DFT results

ErBrCl2 [C2] by vdW-DF3-opt2 (remark: 4f moments left out) => net moment 0.00 μB/atom
CsSr2Br5 [I4/mcm] by HSEsol => net moment 0.00 μB/atom
AuGa2Te4 [I4/m] by DFT (r2SCAN) => net moment 0.00 μB/atom
HfPd [Pnma] by DFT (r2SCAN) => net moment 0.00 μB/atom
LiW6Ge [Pm-3] by DFT (r2SCAN) => net moment 0.00 μB/atom
Na7AsTe2 [I4/mmm] by DFT (r2SCAN) => net moment 0.00 μB/atom
SrCdHf2O6 [R3] by r2SCAN+rVV10 => net moment 0.00 μB/atom
SmMgSn2 [P4/mmm] by DFT (r2SCAN) (remark: 4f moments left out) => net moment 0.00 μB/atom
Hf2SnO6 [Pca21] by DFT (r2SCAN) => net moment 0.00 μB/atom
CuGaSi2P4 [I-42m] by HSE06+D3 => net moment 0.00 μB/atom
K2CuPd3O6 [R-3m] by DFT (r2SCAN) (remark: the magnetic order is undecided) => net moment 0.25 μB/atom
three-layer Aurivillius La2Bi2Ti3O12 by DFT (r2SCAN) => net moment 0.00 μB/atom
Mn3Co6Ge2As [Immm] by DFT (r2SCAN) => net moment 1.33 μB/atom
K2MoBr5 [P4/mmm] by r2SCAN+rVV10 => net moment 0.00 μB/atom
ErIrSi3 [I4mm] by DFT-PBE (remark: 4f moments left out) => net moment 0.00 μB/atom
NiTcF6 [P-31c] by r2SCAN+U => net moment 0.12 μB/atom
LaBe2Si2 [I4/mmm] by DFT (r2SCAN) => net moment 0.00 μB/atom
ordered Sr0.5Ca0.5RuO3 [Pmc21] by DFT (r2SCAN) => net moment 0.40 μB/atom
Ta6C5 [C2/m] by DFT-PBE => net moment 0.00 μB/atom
TlSbO3 [I213] by r2SCAN+rVV10 => net moment 0.00 μB/atom
KErBr4 [P2/c] by DFT (r2SCAN) (remark: 4f moments left out) => net moment 0.00 μB/atom
ZrTaRu2Sb2 [I-42d] by DFT-PBE => net moment 0.00 μB/atom
ScCrF5 [C2/c] by r2SCAN+U+rVV10 (remark: the magnetic order is undecided) => net moment 0.57 μB/atom
PbB2O3F2 [P3] by r2SCAN+rVV10 => net moment 0.00 μB/atom